First-principles data

When H_i near the a-La2O3/a-HfO2 interface (6.3 Å into the amorphous La2O3 from interface 2, bonded to 1 O at charge +1, bonded to 4 La at charge -1) is calculated with hybrid DFT (HSE06) (remark: one site in one model; the H stays a proton, with its electrons on the stack's own atoms; its depth differs with its charge; this method missed its lab check), the effective correlation energy U for defect charge q = 0 is -1.81 eV.
When N_O near the SiO2/Al0.25Ga0.75N heterointerface on the polar faces (1.2 Å into the amorphous SiO2 from interface 2, the N face, (000-1), of Al0.25Ga0.75N against SiO2, at a site bonded to 2 Si) is calculated with DFT (r2SCAN) (remark: one site in one model; includes a wider rearrangement of the stack; not converged with the cell's size; the same calculation in HSE06 missed its lab check), the effective correlation energy U for defect charge q = +1 is 1.95 eV and the effective correlation energy U for defect charge q = 0 is -0.68 eV.
When vacant Al site near the boundary between Al2O3 and Al0.25Ga0.75N(0001) (6.0 Å into the Al0.25Ga0.75N from interface 1, the Ga face, (0001), of Al0.25Ga0.75N against Al2O3, at a site bonded to 4 N) is calculated with hybrid DFT (HSE06) (remark: one site in one model; a broken-symmetry spin state; this method missed its lab check), the effective correlation energy U for defect charge q = 0 is 0.66 eV.
When C substituting for Si close to the interface of SiO2 with the polar 4H-SiC surfaces (1.3 Å into the amorphous SiO2 from interface 2, the C face, (000-1), of 4H-SiC against SiO2, at a site bonded to 4 O) is calculated with hybrid DFT (HSE06) (remark: one site in one model; includes a wider rearrangement of the stack; involves a charge that breaks a bond of the interface's own; this method missed its lab check), the effective correlation energy U for defect charge q = -1 is -0.23 eV.
We ran DFT (r2SCAN) on the oxygen vacancy (V_O) close to the interface of indium-terminated InP(001) with Al2O3 (0.7 Å into the amorphous Al2O3 from interface 2, the lower cation-terminated (001) face of InP against Al2O3, at a site bonded to 2 Al + 1 In) (remark: one site in one model; a lower structure may be missing; the same calculation in HSE06 missed its lab check) and found that its effective correlation energy U for defect charge q = +1 is -0.12 eV.
When an N-Si2Ga dangling bond near the polar GaN/Si3N4 interfaces (1.3 Å into the amorphous Si3N4 from interface 1, the Ga face, (0001), of GaN against Si3N4) is calculated with DFT (r2SCAN) (remark: one site in one model; the carrier is trapped on other atoms nearby; involves a charge at which the stack's own anions bond to each other; the same calculation in HSE06 missed its lab check), the effective correlation energy U for defect charge q = 0 is 0.35 eV.
When O interstitial defect in a low-density amorphous InGaZnO4 network (4.75 g cm⁻³) (at a site where it rests at charge 0 as a peroxide ion, with O bonded to Zn at 1.92 Å, In at 2.20 Å, and O bonded to In at 2.14 Å, In at 2.31 Å) is calculated with HSE06 (relaxed in HSE06) (remark: a learned potential made the glass; not checked against measurements, and a related check on crystals missed; one site in one model; includes a lasting rearrangement of the glass), the effective U of the defect is -1.08 eV.
When interstitial H near the interface of orthorhombic Hf0.5Zr0.5O2(100) on amorphous SiO2 (2.3 Å into the orthorhombic Hf0.5Zr0.5O2 from interface 1, bonded to 1 O at charge +1, bonded to 1 Si at charge -1) is calculated with TASK (remark: one site in one model; the H stays a proton, with its electrons on the stack's own atoms; its depth differs with its charge; the same calculation in HSE06 missed its lab check), the effective correlation energy U for defect charge q = 0 is -4.16 eV.